Computed values

When gaseous TeO2Cl2⁻ (doublet, anion of: dichlorodioxotellurium) is calculated with ωB97X-D3(BJ), the shortest center-to-ligand Te-O distance is 1.777 angstrom, the maximum Te–O distance (central atom to ligand) is 1.944 angstrom, the Te–Cl distance (center to ligand) is 2.519 angstrom, the Cl–Te–Cl interatomic angle is 153 deg, the θ<sub>min</sub>(Cl–Te–O) is 78 deg and the largest chlorine–tellurium–oxygen bond angle is 98 deg. We ran ωB97X-D3(BJ) on gaseous TeO(OH)2 (name: dihydroxooxotellurium) and found that its shortest center-to-ligand Te-O distance is 1.773 angstrom, its maximum Te–O distance (central atom to ligand) is 1.920 angstrom, its smallest O–Te–O bond angle is 98 deg and its max. bond angle O-Te-O is 101 deg.